Within DFT-r2SCAN, YPdZnGa2 in I-4m2 is found to have a spectral extent of optical hyperbolicity of 0.00 eV and an average imaginary part of the interband relative permittivity (800–2500 nm) of 28.
Within r²SCAN+rVV10 shifted to the HSE06 gap, C12H12Br2N4O3 in P21 is found to have a static refractive index n(0) of 1.75, an electronic part of the relative permittivity (εel) of 3.06, a refractive index at 589 nm of 1.78, a static electronic birefringence of 0.141, a double refraction for 589 nm light of 0.167 and a Vd of 27.